Simulation summary

We ran MACE-MPA-0 (machine-learned potential) on LaIrGe3 (I4mm) and found that its min. optical phonon freq. at Γ (imag. as negative) is 83.20 cm-1.
We ran r2SCAN+D3(BJ) on fluorite-type LuH2 (Fm-3m) (ε_biax = +1.5% in the (110) plane, all other strains zero) and found that its DOS within ~0.2 eV of EF is 0.184 states/eV per atom, its average electron speed at the Fermi level is 7.612 10⁵ m/s, its strain-induced change in total energy is 3.004 meV atom⁻¹ and its average in-plane normal stress (+ tensile, − compressive) is 3.727 GPa.
We ran r2SCAN on zinc-blende AlAs (F-43m) (ε_biax = -4.5% in the (110) plane, all other strains zero) and found that its strain-induced change in total energy is 59.23 meV atom⁻¹ and its average in-plane normal stress (+ tensile, − compressive) is -9.994 GPa.
When rhombohedral SbI3 (R-3) (+1% biaxial strain in the (0001) plane, other dimensions held) is calculated with HSE06@PBE, the theoretical electronic band gap is 2.58 eV. As measured, unstrained SbI3 (R-3) has a band gap of 2.2 eV.
We ran HSE06 on NaBiTe2 (R-3m) and found that its theoretical electronic band gap is 1.56 eV.
When HfZrN (Cmmm) is calculated with PBEsol, the N(EF) is 0.471 states/eV per atom.
We ran PBE on AuGaO2 (P3m1) and found that its atomic volume is 13.9 Å³/atom.
We ran PW91 on ReC2 (P63/mmc) and found that its DOS within ~0.2 eV of EF is 0.397 states/eV per atom.
We ran PBE on ordered Ge0.75Si0.25 (C2/m) (biaxially strained by -1% in the (001) plane) and found that its strain-induced change in total energy is 2.106 meV atom⁻¹ and its average in-plane normal stress (+ tensile, − compressive) is -1.457 GPa.
We ran PBEsol on Y2In3N5 (R-3m) (at the lattice parameters of Y2Sc3N5) and found that its me* is 0.18 m_e.
We ran EAM (force field) on PtAgCuAl (Pmmm) (uniaxial strain ε = -0.8% along [010]) (remark: doubtful: it relaxed to a cell whose proportions differ from the given one's by over 8%) and found that its atomic volume is 14.6 Å³/atom.
We ran PBE on CoNi3Ge2Si2 (Pm) (uniaxial strain ε = +3% along [010]) and found that its DOS within ~0.2 eV of EF is 0.306 states/eV per atom.